HSE06+D3 gives hafnium molybdate [P-3m1] a calculated band gap of 4.9 eV.
OFR2 gives PbGe5 [Imm2] a density of states within about 0.2 eV of the Fermi level of 0.067 states/eV per atom.
HSE06 gives Sr3Ga2SnPb [Imm2] (remark: without LO-TO splitting) a highest zone-center phonon frequency of 252 cm-1.
r2SCAN gives MgCd2S3 [P3m1] a calculated smallest direct gap of 1.980 eV.